r2SCAN+rVV10 predicts that the reaction Zr-O + H2S → Zr-SH + H-O of one molecule with one Zr-O bond in non-crystalline ZrO2 (at one 2.04 Å bond picked as typical, with the attacked Zr bonded to 6 O, and the leaving O to 3 Zr at angles of 106° and 142° to the bond, in the product) (remark: a learned potential made the glass; other bonds change too; the attacked bond doesn't fully break) has a d(Zr–O) between the attacked and leaving atoms of 2.20 angstrom, a Zr···S separation of the attacked centre and the guest molecule's S of 3.00 angstrom, an internuclear distance r from the transferred H to the S of the attacking molecule of 3.96 angstrom and a d(O_leaving–H_transferred) of 1.00 angstrom.